DFT results

MnIn2O4 (I4_1/amd), Br replacing O, 1 of 16 replaced by DFT-r2SCAN (remark: doubtful) => total spin magnetic moment of the cell 0.031 μ_B, maximum local spin moment 4.140 μ_B
tetragonal barium titanium oxide (P4mm), neutral O vacancy (next to 2 Ti), supercell size: 30 atoms by DFT-PBE (remark: doubtful: the moment doesn't fit the electron count, so bands are partly filled on this k-mesh) => total spin magnetic moment of the cell 1.454 μ_B, maximum local spin moment 0.273 μ_B
ReO3-type tungstic oxide, neutral H in an interstitial position, supercell size: 32 atoms by DFT-PBEsol => total spin magnetic moment of the cell 0.970 μ_B, maximum local spin moment 0.355 μ_B
Mg4I3Br5, S replacing I (site 2 of 3) in a sheet, x_S = 11.1% by DFT (LDA) => total spin magnetic moment of the cell 1 μ_B, maximum local spin moment 0.372 μ_B
BaSrTi2O6 (BST50) (P4mm), vanadium replacing Ti (6-fold site), 1 of 6 replaced by AM05 (remark: doubtful: the moment doesn't fit the electron count, so bands are partly filled on this k-mesh) => total spin magnetic moment of the cell 0.875 μ_B, maximum local spin moment 0.686 μ_B
Ga5AlN6 (P31m), neutral N vacancy (site 1 of 3), 36-atom cell by DFT-PBE (remark: doubtful: the moment doesn't fit the electron count, so bands are partly filled on this k-mesh) => total spin magnetic moment of the cell 0.554 μ_B, maximum local spin moment 0.057 μ_B
Li5PCl2 (P2/m), neutral Li vacancy (site 3 of 5), 32-atom cell by DFT-HSE06 (remark: doubtful) => total spin magnetic moment of the cell 1 μ_B
Ga6PAs5 (P3m1), neutral As vacancy (site 2 of 5), 36-atom cell by PBE+D3(BJ) (remark: doubtful) => total spin magnetic moment of the cell 0.461 μ_B, maximum local spin moment 0.042 μ_B
In3PAs2 (P3m1), Si replacing P, 1 of 4 replaced by DFT-HSE06 (remark: doubtful) => total spin magnetic moment of the cell 0.001 μ_B, maximum local spin moment 0.000 μ_B
GaAl3PAs3 (R3m), Si replacing Ga, 1 of 4 replaced by DFT-PBE (remark: doubtful: the moment doesn't fit the electron count, so bands are partly filled on this k-mesh) => total spin magnetic moment of the cell 0.552 μ_B, maximum local spin moment 0.045 μ_B
Si3GeO8 (C2), neutral Si vacancy (site 2 of 2), supercell size: 48 atoms by DFT-PBEsol => total spin magnetic moment of the cell 4 μ_B, maximum local spin moment 0.699 μ_B
Na3BN2 (P2_1/c), neutral B vacancy, supercell size: 24 atoms by DFT-r2SCAN => total spin magnetic moment of the cell 0.999 μ_B
Mg2GeSiN4 (P2_1), Ga replacing Si, 1 of 4 replaced by DFT-PBE => total spin magnetic moment of the cell 0.942 μ_B, maximum local spin moment 0.074 μ_B
Al2SeS (P3m1), Br replacing S (site 2 of 4), 1 of 12 replaced by PBE+D3(BJ) (remark: doubtful) => total spin magnetic moment of the cell 0.381 μ_B, maximum local spin moment 0.014 μ_B
AuCrS2 (R-3m), neutral Au vacancy, supercell size: 28 atoms by DFT-PBE => total spin magnetic moment of the cell 20 μ_B, maximum local spin moment 2.831 μ_B
HAl5O8 (P63mc), Ge substituting for Al (site 1 of 3), 1 in 10 by DFT-PBE (remark: doubtful) => total spin magnetic moment of the cell 0.125 μ_B, maximum local spin moment 0.025 μ_B
wurtzite ZnO (P63mc), N substituting for O, 25% N by PBE+D3 (remark: doubtful) => total spin magnetic moment of the cell 0.195 μ_B, maximum local spin moment 0.055 μ_B
B2CSe (R3m), neutral B vacancy (3-fold site), supercell size: 28 atoms by r2SCAN+rVV10 => total spin magnetic moment of the cell 1 μ_B, maximum local spin moment 0.170 μ_B
InGaSe2, Pb replacing In in a sheet, 1 of 8 replaced by PBEsol+D3 => total spin magnetic moment of the cell 1 μ_B, maximum local spin moment 0.257 μ_B
LiMg6MnO8 (P4/mmm), neutral O vacancy (next to 2 Li and 4 Mg), 32-atom cell by DFT-HSE06 => total spin magnetic moment of the cell 8.61 μ_B, maximum local spin moment 3.899 μ_B
Bi4Se3Te3 (Cm), neutral Se-on-Bi antisite defect (site 1 of 4), supercell size: 30 atoms by DFT (LDA) (remark: doubtful) => total spin magnetic moment of the cell 0.231 μ_B, maximum local spin moment 0.038 μ_B
WMoSe2Te2 (P3m1), Bi replacing Te (next to 3 W), 1 of 8 replaced by vdW-DF-cx (remark: doubtful) => total spin magnetic moment of the cell 0.146 μ_B, maximum local spin moment 0.023 μ_B
HfTiN2Cl2 (Pmm2), neutral N vacancy (site 1 of 2), supercell size: 24 atoms by PBE+D3(BJ) (remark: doubtful: the moment doesn't fit the electron count, so bands are partly filled on this k-mesh) => total spin magnetic moment of the cell 0.556 μ_B, maximum local spin moment 0.136 μ_B
SnGe15 (P3m1), neutral Ge vacancy (site 6 of 15), supercell size: 48 atoms by DFT-PBEsol (remark: doubtful) => total spin magnetic moment of the cell 0.414 μ_B, maximum local spin moment 0.040 μ_B
MgZnO2 (P4/mmm), N replacing O (next to 4 Mg and 2 Zn), 1 of 16 replaced by DFT-r2SCAN => total spin magnetic moment of the cell 1 μ_B, maximum local spin moment 0.403 μ_B
Al2PAs (R3m), neutral P vacancy (site 2 of 2), supercell size: 32 atoms by DFT-PBE (remark: doubtful) => total spin magnetic moment of the cell 0.122 μ_B, maximum local spin moment 0.009 μ_B
W3MoO12 (P4), neutral W vacancy (site 3 of 3), 32-atom cell by DFT-PBEsol => total spin magnetic moment of the cell 2 μ_B, maximum local spin moment 0.299 μ_B
Ge3N4 (germanium(IV) nitride) (I-43d), neutral N self-interstitial, supercell size: 28 atoms by PBE+D3(BJ) => total spin magnetic moment of the cell 1 μ_B, maximum local spin moment 0.305 μ_B
α-iron trifluoride, O replacing F, 1 of 24 replaced by DFT-r2SCAN (remark: not the ground state) => total spin magnetic moment of the cell 39 μ_B, maximum local spin moment 4.327 μ_B
B6N5P (R3), neutral B-on-P antisite, 48-atom cell by DFT-r2SCAN => total spin magnetic moment of the cell 1.999 μ_B
MgMnTe2 (P3m1), neutral Mn-on-Mg antisite defect (site 3 of 3), supercell size: 36 atoms by PW91+U => total spin magnetic moment of the cell 50 μ_B, maximum local spin moment 4.588 μ_B
Hf3ZrO8 (Pmm2), neutral Hf vacancy (site 2 of 2), supercell size: 24 atoms by DFT-PBEsol (remark: doubtful) => total spin magnetic moment of the cell 4 μ_B